First-principles data

B2 cesium chloride; a fit to the RPA's screening (on r²SCAN's bands); inverse screening length: 1.27 Å⁻¹
chalcopyrite In0.5Ga0.5P; a fit to the RPA's screening (on r²SCAN's bands); inverse screening length: 1.21 Å⁻¹
trigonal Ra2BaI6 [P-3m1]; a fit to the RPA's screening (on r²SCAN's bands); inverse screening length: 1.15 Å⁻¹
tetragonal potassium permanganate [I41/a]; a fit to the RPA's screening (on r²SCAN's bands); inverse screening length: 1.35 Å⁻¹
monoclinic KBaNbO4 [C2/m]; a fit to the RPA's screening (on r²SCAN's bands); inverse screening length: 1.34 Å⁻¹
monoclinic Mg3TeSeS [Cc]; a fit to the RPA's screening (on r²SCAN's bands); inverse screening length: 1.14 Å⁻¹
monoclinic Mg3H(BH4)5 [Cc]; a fit to the RPA's screening (on r²SCAN's bands); inverse screening length: 1.18 Å⁻¹
orthorhombic ZnSnN2 [Pna21]; a fit to the RPA's screening (on r²SCAN's bands); inverse screening length: 1.35 Å⁻¹
Rb2AgC3 [R3m]; a fit to the RPA's screening (on r²SCAN's bands); inverse screening length: 1.15 Å⁻¹
rhombohedral ordered AgBr0.5Cl1.5 [R-3m]; a fit to the RPA's screening (on r²SCAN's bands); inverse screening length: 1.23 Å⁻¹
Ca3(CN2)Te2 [C2/m]; a fit to the RPA's screening (on r²SCAN's bands); inverse screening length: 1.23 Å⁻¹
orthorhombic Al3PSe3 [C2221]; a fit to the RPA's screening (on r²SCAN's bands); inverse screening length: 1.19 Å⁻¹
orthorhombic barium thiosilicate [Pnma]; a fit to the RPA's screening (on r²SCAN's bands); inverse screening length: 1.26 Å⁻¹
hexagonal NaBaP [P-62m]; a fit to the RPA's screening (on r²SCAN's bands); inverse screening length: 1.14 Å⁻¹
Na2GeP2S6 [P312]; a fit to the RPA's screening (on r²SCAN's bands); inverse screening length: 1.20 Å⁻¹
hexagonal MgAl6P6Te [P63]; a fit to the RPA's screening (on r²SCAN's bands); inverse screening length: 1.19 Å⁻¹